First-principles data

PrLa₃Si₄O₅N₆ (P2₁3) was studied in r²SCAN, where its density equals 5.08 g/cm³ and its energy above competing phases equals 34 meV/atom.